LAK predicts that the neutral V_Sb defect in tetragonal Ga₅PAs₂Sb₂ (I4̄m2) (30-atom cell) has a calculated widest gap near the Fermi level of 0.380 eV and a calculated gap between filled and empty levels of 0.000 eV.

DFT-HSE06 predicts that the As_O defect (site 2 of 3) in orthorhombic magnesia (Ibam) (1 in 24) (remark: doubtful) has a calculated widest gap near the Fermi level of 1.545 eV. As measured, undoped MgO (rock-salt, Fm-3m) has a band gap of 8.0 eV (approximate value).